- unsupported 3-cation-layer slab model of the brookite TiO₂ (100) surface, indexed on a 9.2 × 5.4 × 5.1 Å cell, bare: PBEsol on r²SCAN+rVV10 geometries (remark: not checked against measurements) surface formation energy (mean of both faces) 0.99 J/m2, magnitude of the vacuum-level step across the film 0.17 eV
- Rh2Si (Pnma), (011) surface, outer planes as cut: Rh2/Rh2/Rh2/Rh2 at depths of 0.0/0.9/1.3/2.2 Å, axes: 5.5 × 3.9 × 7.4 Å: rev-vdW-DF2 (remark: not checked against measurements) surface formation energy (at mid-range chemical potentials) 3.28 J/m2, surface formation energy (Si-poor limit) 2.95 J/m2, surface formation energy (Si-rich limit) 3.61 J/m2
- unsupported monoclinic θ-Al₂O₃(010) film (C2/m, 12 cation layers), indexed on a 11.8 × 2.9 × 5.6 Å cell, bare: PBEsol on r²SCAN+rVV10 geometries (remark: not checked against measurements) surface formation energy (mean of both faces) 1.95 J/m2, energy relative to the bulk α (corundum, R-3c) phase 420.2 meV per cation, energy of the crystal that it was cut from relative to the bulk α (corundum, R-3c) phase 94.7 meV per cation, magnitude of the vacuum-level step across the film 0.13 eV
- a free-standing (010) film of 6 cation layers cut from polar orthorhombic (Pca21) Hf0.5Zr0.5O2, polar axis c, Hf and Zr in alternate planes, with 3 H2O taken up on each face per 27 Å² cell: r²SCAN+rVV10 (remark: this method missed its lab check) surface formation energy (mean of both faces, relative to the crystal and free H2O at 0 K) -0.47 J/m2, reaction energy per H₂O taken up by the bare film (negative if exothermic) -1.478 eV
- m-HfO₂ (011) slab in vacuum (P21/c, 8 cation layers), with 1 × (O replaced by NH) on each face per 37 Å² cell: PBEsol on r²SCAN+rVV10 geometries (remark: not checked against measurements) surface formation energy (mean of both faces, relative to the crystal and free NH3 and H2O at 0 K) 2.03 J/m2, formation energy relative to bulk monoclinic P21/c and gas-phase NH₃ and H₂O at 0 K 590.9 meV per cation, reaction energy ΔE per replacement of O with NH on the pristine film, consuming NH₃ and releasing H₂O (negative if favourable) 0.925 eV
- free-standing (110) film of 16 cation layers cut from zinc blende (F-43m) GaN, indexed on a 4.5 × 4.5 × 4.5 Å cell, bare: one-shot HSE06 on r²SCAN+rVV10 orbitals and geometries (remark: not checked against measurements) surface formation energy (mean of both faces) 1.94 J/m2, energy relative to bulk wurtzite (P63mc) 234.3 meV per cation, energy of the crystal that it was cut from relative to the bulk wurtzite (P63mc) phase 17.9 meV per cation
- Al1 Cu1 (No. 12), (001) slab, outer planes as cut: Al/Al/Al/Cu at depths of 0.0/0.2/0.4/1.7 Å, axes: 12.1 × 4.1 × 6.9 Å: rev-vdW-DF2 (remark: not checked against measurements) surface formation energy (at mid-range chemical potentials) 1.50 J/m2, surface formation energy (Al-poor limit) 1.59 J/m2, surface formation energy (Al-rich limit) 1.41 J/m2
- Nb1 Si2 (No. 181), (10-12) slab, outer planes as cut: NbSi/Si/Si/Si at depths of 0.0/0.4/0.8/0.9 Å: r²SCAN+rVV10//rev-vdW-DF2 (remark: not checked against measurements; the surface reconstructs far from this termination) surface formation energy (at mid-range chemical potentials) 2.58 J/m2
- Hf1 Si1 (No. 62), (100) slab, outer planes as cut: Si/Si/Hf/Hf at depths of 0.0/0.6/1.5/2.5 Å, axes: 6.9 × 3.8 × 5.2 Å: r²SCAN+rVV10//rev-vdW-DF2 (remark: not checked against measurements) surface formation energy (at mid-range chemical potentials) 2.39 J/m2
- slab model of the antipolar orthorhombic Pbca ZrO₂ (100) surface (free-standing, 5 cation layers), indexed on a 10.1 × 5.3 × 5.1 Å cell, bare: PBEsol on r²SCAN+rVV10 geometries (remark: not checked against measurements; it may have no barrier to the lower form; only metastable) surface formation energy (mean of both faces) 1.84 J/m2, energy difference E − E_m (m: bulk monoclinic P21/c phase) 654.3 meV per cation, magnitude of the vacuum-level step across the film 0.04 eV
- Pt1 Si1 (No. 62), (101) slab, outer planes as cut: Pt/Pt/Pt2/Si at depths of 0.0/0.1/1.6/1.8 Å, axes: 5.7 × 3.6 × 6.0 Å: RPBE//rev-vdW-DF2 (remark: not checked against measurements) surface formation energy (at mid-range chemical potentials) 2.21 J/m2
- Rh1 Si1 (No. 62), (011) slab, outer planes as cut: Si2/Si2/Rh2/Rh2 at depths of 0.0/1.1/1.8/2.1 Å, axes: 5.6 × 3.1 × 6.4 Å: optB88-vdW//rev-vdW-DF2 (remark: not checked against measurements) surface formation energy (at mid-range chemical potentials) 1.93 J/m2